Relaxed structures from a DFT study of As on Al's site at the As core of the 90° Shockley partial in AlAs (F-43m)

They can include metastable forms and reference structures, such as a clean host or a free molecule. Learned potentials proposed many of the starting structures, and made any amorphous part.

The defect in the dipole's cell (Al287As289), relaxed in r2SCAN:
576
Lattice="19.6482 -19.728 0.0167 22.0094 19.728 -0.0284 0 0 16.0645" pbc="T T T"
Al 22.734 -16.023 0.011
As 15.679 -13.556 0.009
Al 18.007 -12.733 0.009
As 10.99 -10.263 0.022
As 17.977 -10.269 0.006
Al 20.3 -9.45 0.005
As 20.331 -6.987 0.006
As 27.23 -6.999 0.005
Al 22.647 -6.16 0.006
Al 8.612 -6.121 0.016
As 29.604 -3.751 0.026
As 36.28 -3.799 -0.005
As 8.518 -3.666 0.017
As 22.789 -3.695 -0.001
Al 3.816 -2.861 0.009
Al 18.211 -2.869 -0.001
Al 25.109 -2.858 -0.005
Al 1.101 0.418 0.013
Al 7.931 0.403 0.037
As 35.473 2.833 0.009
As 21.199 2.877 -0.005
Al 23.526 3.717 -0.007
Al 37.799 3.711 -0.015
Al 16.689 3.755 -0.001
As 30.653 6.12 0.039
As 16.757 6.197 0.008
As 23.638 6.175 -0.001
Al 12.17 6.959 -0.009
Al 19.052 7.001 0.002
Al 25.966 6.993 0.005
Al 32.99 6.977 0.004
As 12.17 9.393 0.01
As 19.07 9.453 0.008
As 26.002 9.456 0.001
Al 14.464 10.209 0.037
Al 21.369 10.284 -0.002
Al 28.329 10.284 0.012
As 21.328 12.744 -0.007
As 28.301 12.748 -0.006
Al 16.748 13.479 0.014
Al 23.634 13.57 -0.011
As 23.513 16.029 -0.024
Al 18.886 16.83 -0.021
Al 29.54 -6.217 0.082
As 3.437 -0.415 0.07
Al 30.636 3.639 0.099
As 14.469 12.657 0.103
Al 31.921 -3.021 0.234
Al 13.978 0.612 0.249
As 32.476 -0.612 0.745
Al 11.652 0.604 1.359
As 34.778 -0.618 1.751
As 12.259 -3.575 1.857
As 28.85 -0.468 1.942
Al 24.372 0.433 1.934
As 10.97 2.93 1.92
As 16.976 -16.842 2.013
Al 19.292 -16.013 2.017
As 19.174 -13.556 2.015
As 26.066 -13.525 1.99
Al 14.479 -12.758 2.019
Al 21.486 -12.736 2.013
As 14.475 -10.277 2.013
As 21.451 -10.276 2.01
As 28.339 -10.278 1.996
Al 30.657 -9.533 2.016
Al 9.829 -9.395 2.034
Al 16.812 -9.447 2.016
Al 23.757 -9.449 2.01
As 16.851 -6.978 2.02
As 23.783 -6.99 2.007
As 9.842 -6.903 2.022
Al 19.187 -6.159 2.014
Al 26.091 -6.185 2.005
Al 12.192 -6.058 1.951
As 5.032 -3.667 2.026
As 19.329 -3.696 2.018
As 26.194 -3.72 1.999
Al 35.151 -3.051 2.019
Al 21.667 -2.857 2.002
Al 28.499 -2.926 2.018
Al 14.702 -2.817 1.984
As 22.024 -0.407 1.986
Al 17.548 0.408 2.031
Al 39.321 0.434 1.969
As 4.227 2.871 1.998
As 17.771 2.868 2.007
As 24.696 2.883 1.992
Al 34.198 3.59 2.021
Al 20.072 3.705 2.008
Al 27.06 3.69 2.002
Al 6.491 3.755 1.962
Al 13.239 3.782 1.975
As 34.149 6.086 2.003
As 13.305 6.215 2.016
As 20.182 6.164 2.01
As 27.142 6.157 2.009
Al 8.716 7.008 1.956
Al 15.609 6.98 2.019
Al 22.489 7.002 2.008
Al 29.487 6.968 2.05
As 15.62 9.424 2.04
As 22.525 9.464 2.008
As 29.516 9.453 2.021
Al 17.914 10.248 2.02
Al 24.841 10.294 2.008
As 17.888 12.703 2.03
As 24.814 12.758 2
Al 20.172 13.548 2.008
Al 27.135 13.597 2.004
As 20.04 16.007 1.988
Al 22.327 16.852 1.984
As 21.988 19.306 1.984
As 30.651 -7.098 2.051
Al 32.941 -6.314 2.134
Al 7.359 -2.789 2.059
As 15.274 -0.424 2.062
Al 4.644 0.425 2.054
As 7.024 -0.341 2.178
As 31.765 2.786 2.154
As 32.892 -3.875 2.269
Al 31.08 0.415 2.478
As 11.797 -0.389 3.676
Al 11.203 -2.759 3.928
As 38.115 -0.424 3.918
Al 27.701 0.425 3.895
Al 35.738 0.418 3.887
Al 9.867 3.781 3.949
As 20.442 -16.85 4.023
Al 22.745 -16.023 4.026
As 15.677 -13.564 4.022
As 22.63 -13.567 4.02
Al 18.006 -12.739 4.021
Al 24.929 -12.743 4.013
As 10.991 -10.272 4.034
As 17.979 -10.277 4.019
As 24.884 -10.29 4.014
Al 20.301 -9.455 4.017
Al 27.188 -9.495 4.007
Al 13.316 -9.398 4.013
As 27.18 -7.054 4.011
As 20.338 -6.994 4.014
As 13.334 -6.909 3.992
Al 29.496 -6.342 4.03
Al 22.652 -6.161 4.01
Al 15.693 -6.121 4.024
Al 8.686 -6.003 4.034
As 29.488 -3.919 4.005
As 36.285 -3.775 4.05
As 15.801 -3.655 4.035
As 22.784 -3.701 4.007
As 8.715 -3.488 4.038
Al 3.795 -2.87 4.024
Al 18.183 -2.85 4.021
Al 25.1 -2.874 4.001
As 3.443 -0.419 4.016
As 25.402 -0.418 3.974
Al 1.124 0.424 3.998
Al 14.096 0.384 4.039
Al 20.92 0.424 4.026
As 28.213 2.847 4.031
As 14.33 2.854 3.966
As 21.212 2.878 4.012
As 35.452 2.86 4.008
As 7.565 3.013 3.996
Al 16.626 3.682 4.008
Al 23.538 3.716 4.003
Al 37.795 3.703 3.986
As 16.728 6.141 4.024
As 9.859 6.228 3.959
As 23.651 6.179 4.011
Al 12.159 7.006 4.011
Al 19.029 6.969 4.018
Al 25.979 7.009 4.014
Al 32.991 6.966 4.018
As 12.154 9.444 4.023
As 19.061 9.426 4.022
As 26.025 9.48 4.013
Al 21.36 10.269 4.017
Al 28.356 10.326 4.021
As 21.328 12.729 4.013
As 28.363 12.812 4.008
Al 16.729 13.495 4.037
Al 23.63 13.561 4.007
As 23.5 16.019 3.994
Al 18.882 16.85 3.986
As 18.58 -0.409 4.079
Al 30.622 3.633 4.15
As 30.649 6.114 4.082
Al 14.468 10.201 4.051
As 14.456 12.639 4.099
Al 31.7 -3.047 4.27
Al 8.047 0.614 4.27
As 31.188 -0.625 4.801
Al 10.368 0.602 5.381
As 28.875 -0.61 5.775
As 34.806 -0.482 5.926
Al 39.301 0.422 5.936
As 10.981 2.935 5.936
As 16.957 -16.851 6.024
Al 19.279 -16.024 6.03
As 19.165 -13.565 6.031
As 26.063 -13.524 6.036
Al 14.513 -12.72 6.03
Al 21.48 -12.745 6.029
As 14.49 -10.25 6.018
As 21.441 -10.284 6.027
As 28.339 -10.277 6.016
Al 23.748 -9.459 6.019
Al 30.65 -9.509 6.045
Al 9.83 -9.398 6.042
Al 16.825 -9.439 6.025
As 30.645 -7.069 6.037
As 16.862 -6.977 6.018
As 23.764 -7.004 6.019
As 9.841 -6.907 6.038
Al 19.194 -6.159 6.019
Al 26.072 -6.213 6.014
Al 12.189 -6.058 6.022
As 26.152 -3.759 6.017
As 5.009 -3.698 6.024
As 19.337 -3.701 6.017
As 12.25 -3.572 6.022
Al 28.459 -3.029 5.993
Al 21.672 -2.862 6.016
Al 35.126 -2.948 6.038
Al 7.323 -2.806 6.029
As 22.04 -0.415 6.025
Al 24.354 0.446 6
As 4.217 2.876 6.024
As 17.748 2.864 6.022
As 24.681 2.894 6.018
Al 13.271 3.716 5.981
Al 20.062 3.694 6.017
Al 27.031 3.714 6.016
Al 6.49 3.754 6.03
As 13.297 6.167 6.001
As 20.176 6.156 6.026
As 27.133 6.176 6.028
As 34.196 6.164 6.025
Al 8.717 7.004 5.979
Al 15.597 6.964 6.032
Al 22.487 6.991 6.02
As 22.522 9.453 6.024
As 29.512 9.468 6.036
Al 17.913 10.233 6.03
Al 24.838 10.28 6.021
As 17.891 12.685 6.027
As 24.805 12.741 6.015
Al 20.169 13.553 6.016
Al 27.124 13.575 6.011
As 20.04 16.016 5.998
Al 22.329 16.859 5.999
As 22.004 19.317 5.973
Al 32.946 -6.305 6.115
Al 14.664 -2.795 6.063
As 6.749 -0.408 6.102
Al 4.476 0.415 6.062
Al 17.38 0.417 6.073
Al 34.275 3.7 6.051
Al 29.476 6.99 6.065
As 15.615 9.412 6.054
As 32.909 -3.863 6.197
As 14.995 -0.35 6.188
As 31.943 2.836 6.173
Al 32.594 0.457 6.487
As 10.222 -0.404 7.681
Al 10.838 -2.783 7.936
As 25.56 -0.41 7.949
Al 27.94 0.434 7.908
Al 35.961 0.399 7.887
As 20.432 -16.853 8.04
Al 22.733 -16.023 8.043
As 15.679 -13.556 8.042
As 22.632 -13.561 8.038
Al 18.007 -12.733 8.041
Al 24.922 -12.701 8.03
As 17.976 -10.27 8.038
As 24.896 -10.251 8.029
Al 20.299 -9.45 8.035
Al 27.206 -9.456 8.02
Al 13.325 -9.424 8.031
As 13.366 -6.952 8.008
As 20.326 -6.988 8.031
As 27.22 -6.999 8.02
Al 22.64 -6.159 8.022
Al 29.522 -6.202 8.003
Al 8.613 -6.121 8.05
Al 15.717 -6.147 8.031
As 36.279 -3.8 8.025
As 8.518 -3.666 8.05
As 15.852 -3.692 8.027
As 22.785 -3.695 8.026
As 29.601 -3.738 8.035
Al 3.815 -2.861 8.042
Al 18.211 -2.869 8.032
Al 25.104 -2.855 8.012
As 18.586 -0.427 8.026
As 38.263 -0.434 7.974
Al 1.1 0.418 8.045
Al 20.902 0.424 8.014
As 35.473 2.833 8.041
As 7.628 2.879 8.01
As 21.2 2.876 8.029
As 28.243 2.871 8.002
As 14.406 3.012 8.018
Al 23.527 3.717 8.026
Al 37.799 3.71 8.017
Al 9.884 3.765 7.951
Al 16.69 3.755 8.033
As 9.855 6.21 7.982
As 16.757 6.197 8.043
As 23.639 6.175 8.033
Al 12.166 6.967 8.008
Al 19.052 7.001 8.036
Al 25.967 6.993 8.039
Al 32.99 6.977 8.036
As 12.163 9.406 8.016
As 19.07 9.453 8.042
As 26.002 9.455 8.035
Al 21.369 10.284 8.032
Al 28.329 10.284 8.045
As 21.328 12.744 8.028
As 28.302 12.748 8.028
Al 16.737 13.478 8.026
Al 23.634 13.57 8.023
As 23.513 16.029 8.009
Al 18.885 16.829 8.01
As 10.99 -10.263 8.055
As 3.436 -0.415 8.103
Al 7.931 0.403 8.069
Al 30.636 3.639 8.131
As 30.653 6.12 8.071
Al 14.463 10.209 8.062
As 14.452 12.657 8.101
Al 31.919 -3.02 8.259
Al 13.979 0.613 8.284
As 32.477 -0.612 8.773
Al 11.652 0.605 9.392
As 34.778 -0.618 9.783
As 30.699 -7.117 9.898
As 12.26 -3.575 9.89
As 16.975 -16.842 10.045
Al 19.291 -16.014 10.049
As 19.173 -13.557 10.047
As 26.065 -13.524 10.021
Al 21.485 -12.737 10.044
As 14.475 -10.277 10.046
As 21.449 -10.278 10.041
As 28.336 -10.272 10.026
Al 30.656 -9.542 10.03
Al 16.813 -9.447 10.048
Al 23.756 -9.45 10.039
As 23.766 -6.992 10.025
Al 19.191 -6.16 10.046
Al 26.065 -6.168 9.999
Al 12.193 -6.058 9.985
As 19.331 -3.697 10.05
As 26.181 -3.712 10.023
Al 21.669 -2.859 10.034
Al 28.48 -2.92 10.016
Al 14.703 -2.817 10.018
As 28.85 -0.463 9.966
As 22.027 -0.409 10.018
Al 24.375 0.431 9.966
Al 39.319 0.433 10.001
As 4.227 2.871 10.03
As 10.97 2.932 9.953
As 17.771 2.869 10.04
As 24.697 2.881 10.024
Al 20.072 3.705 10.041
Al 27.062 3.685 10.036
Al 6.491 3.755 9.994
Al 13.236 3.793 10.005
As 34.149 6.085 10.035
As 13.297 6.229 10.041
As 20.181 6.164 10.044
As 27.144 6.153 10.043
Al 8.715 7.011 9.989
Al 22.489 7.001 10.042
As 22.524 9.463 10.042
Al 24.841 10.293 10.041
As 24.813 12.757 10.034
Al 20.16 13.547 10.037
Al 27.134 13.597 10.037
As 20.038 16.007 10.02
Al 22.325 16.85 10.016
As 21.987 19.305 10.016
Al 14.479 -12.758 10.051
Al 9.83 -9.395 10.067
As 16.854 -6.978 10.052
As 9.843 -6.903 10.055
Al 32.958 -6.308 10.145
As 5.032 -3.667 10.059
Al 35.151 -3.05 10.05
Al 7.358 -2.789 10.091
As 15.274 -0.423 10.096
Al 4.644 0.425 10.086
Al 17.548 0.408 10.064
Al 34.197 3.589 10.053
Al 15.605 6.984 10.05
Al 29.488 6.966 10.083
As 15.614 9.429 10.069
As 29.517 9.451 10.054
Al 17.909 10.251 10.051
As 17.871 12.706 10.053
As 7.023 -0.341 10.21
As 31.765 2.783 10.186
As 32.89 -3.875 10.293
Al 31.082 0.411 10.507
As 11.796 -0.388 11.708
Al 27.708 0.412 11.933
Al 35.738 0.418 11.921
Al 24.926 -12.747 12.046
As 24.88 -10.294 12.047
Al 20.302 -9.455 12.05
Al 27.185 -9.504 12.038
Al 13.317 -9.398 12.046
As 27.059 -7.063 12.028
As 20.342 -6.994 12.048
As 13.337 -6.909 12.025
Al 22.658 -6.164 12.044
As 29.472 -3.857 12.023
As 22.785 -3.703 12.041
Al 25.098 -2.873 12.035
Al 11.203 -2.758 11.96
As 3.443 -0.419 12.048
As 25.405 -0.419 12.008
As 38.114 -0.424 11.951
Al 1.123 0.423 12.03
As 14.327 2.861 11.997
As 21.213 2.876 12.045
As 35.451 2.86 12.041
As 7.565 3.015 12.028
Al 16.624 3.685 12.04
Al 23.54 3.713 12.036
Al 37.795 3.702 12.018
Al 9.867 3.785 11.981
As 9.858 6.233 11.992
As 23.652 6.177 12.044
Al 12.156 7.019 12.042
Al 19.026 6.971 12.05
Al 25.98 7.005 12.047
As 26.025 9.477 12.045
Al 21.357 10.269 12.049
As 21.319 12.73 12.043
As 28.362 12.811 12.04
Al 23.624 13.56 12.039
As 23.498 16.018 12.026
Al 18.88 16.849 12.019
As 20.441 -16.851 12.055
Al 22.744 -16.025 12.058
As 15.677 -13.565 12.054
As 22.627 -13.569 12.053
Al 18.006 -12.739 12.053
As 10.992 -10.273 12.067
As 17.98 -10.277 12.051
As 29.515 -6.37 12.06
Al 15.697 -6.122 12.058
Al 8.686 -6.003 12.066
As 36.282 -3.775 12.082
As 15.803 -3.656 12.067
As 8.715 -3.488 12.07
Al 3.794 -2.87 12.057
Al 18.186 -2.852 12.054
As 18.582 -0.41 12.112
Al 14.094 0.389 12.07
Al 20.922 0.422 12.058
As 28.215 2.838 12.066
As 16.724 6.145 12.055
As 30.649 6.111 12.114
Al 32.992 6.964 12.05
As 19.056 9.428 12.053
As 12.145 9.461 12.053
Al 14.464 10.206 12.083
Al 28.356 10.325 12.053
As 14.443 12.644 12.13
Al 16.72 13.494 12.068
Al 30.621 3.629 12.182
Al 31.714 -3.056 12.3
Al 8.047 0.615 12.302
As 31.196 -0.634 12.83
Al 10.368 0.604 13.413
As 28.882 -0.626 13.817
As 28.341 -10.269 14.05
As 34.807 -0.482 13.961
Al 24.357 0.443 14.035
Al 39.301 0.422 13.968
As 10.98 2.937 13.968
Al 13.269 3.723 14.012
Al 20.062 3.694 14.048
Al 27.033 3.709 14.05
As 13.292 6.176 14.034
Al 8.717 7.009 14.012
As 24.803 12.741 14.045
Al 20.162 13.552 14.048
Al 27.123 13.575 14.042
As 20.038 16.016 14.03
Al 22.328 16.858 14.031
As 22.003 19.317 14.005
As 16.956 -16.852 14.056
Al 19.279 -16.024 14.062
As 19.164 -13.565 14.064
As 26.064 -13.523 14.069
Al 14.513 -12.72 14.063
Al 21.479 -12.745 14.062
As 14.491 -10.25 14.05
As 21.442 -10.285 14.061
Al 23.749 -9.46 14.055
Al 30.662 -9.53 14.105
Al 9.831 -9.399 14.074
Al 16.826 -9.439 14.058
As 16.867 -6.978 14.052
As 23.761 -7.006 14.063
As 9.842 -6.907 14.07
Al 19.201 -6.16 14.055
Al 26.065 -6.203 14.077
Al 12.19 -6.058 14.053
As 26.148 -3.757 14.054
As 5.009 -3.698 14.056
As 19.34 -3.702 14.051
As 12.25 -3.572 14.054
Al 28.455 -3.045 14.054
Al 21.676 -2.865 14.052
Al 35.126 -2.947 14.072
Al 7.323 -2.806 14.061
Al 14.664 -2.794 14.094
As 6.75 -0.408 14.134
As 22.042 -0.418 14.058
Al 4.476 0.415 14.094
Al 17.38 0.417 14.104
As 4.218 2.877 14.056
As 17.747 2.864 14.052
As 24.682 2.891 14.051
Al 34.274 3.699 14.083
Al 6.491 3.755 14.062
As 20.175 6.156 14.056
As 27.134 6.171 14.06
As 34.196 6.163 14.058
Al 15.594 6.968 14.064
Al 22.485 6.991 14.051
Al 29.476 6.989 14.097
As 15.61 9.417 14.087
As 22.521 9.453 14.054
As 29.512 9.467 14.068
Al 17.909 10.235 14.062
Al 24.837 10.28 14.052
As 17.881 12.687 14.062
Al 32.983 -6.307 14.181
As 32.91 -3.866 14.235
As 14.995 -0.349 14.217
As 31.942 2.834 14.206
As 30.728 -7.118 14.268
Al 32.593 0.454 14.521
As 10.222 -0.404 15.712
Al 27.942 0.428 15.948
Al 35.962 0.399 15.921
As 13.366 -6.952 16.04
Al 10.838 -2.783 15.967
As 25.56 -0.413 15.986
As 38.265 -0.433 16.007
Al 20.902 0.425 16.045
As 7.628 2.878 16.043
As 28.244 2.867 16.038
As 14.405 3.012 16.047
Al 9.884 3.765 15.983
As 9.856 6.209 16.014
As 20.433 -16.853 16.072
As 22.633 -13.561 16.071
Al 24.923 -12.701 16.063
As 24.898 -10.251 16.064
Al 27.209 -9.456 16.059
Al 13.325 -9.424 16.063
Al 15.716 -6.147 16.062
As 15.852 -3.692 16.058
As 18.585 -0.427 16.057
